Formula; Functional; Result
VRu (B2) at Ru richness 1; our DFT code (PBE, five facets); "share of {100} facets 48.1 %; mean work function 4.32 eV"
Al3Sc (L12, Sc richness 0.56); PBE surface energies in the Wulff construction; "share of {100} facets 31.7 %; share of the leading facets 53.4 %"
RhMg (B2) with Mg richness of 0.8; VASP (PBEsol); "share of {100} facets 100 %; mean work function 3.16 eV; spread of the work function 0 meV; mean surface stress -0.143 N/m"
YZn (B2) with Zn richness of 0.8; our DFT code (PBE, five facets); "share of {100} facets 14.7 %; mean work function 3.32 eV; mean surface stress 0.856 N/m"